We ran r2SCAN, of the electrons alone, at long wavelengths on LaSiAsO6 (P312) and found that its refractive index (RI) is 1.894 and its double refraction is 0.001.